InAl2Sb3 (C2, no. 5), (1 0 0) surface, 13.3 Å film
functional: MS-PBEl
remark: doubtful: it includes the strain energy of another functional's geometry
surface energy: 0.48 J/m²

Bi3TeSe3 (P21/m), (010) surface, 10.1 Å film
functional: r2SCAN meta-GGA
mean distance to the nearest neighbour: 2.760 Å
distance between the film's outermost nuclei: 8.775 Å
shortest distance between two atoms: 2.641 Å

Hg5ZnS6 (P3m1, no. 156), Hg(i)⁰ center, 36-atom cell, from the pure elements
functional: BEEF-vdW
remark: doubtful: it includes the strain energy of another functional's geometry
defect formation energy: 2.00 eV

Pt5Cu2Ga (Pbam, no. 55)
functional: DFT (PBEsol)
calculated band gap: 0.00 eV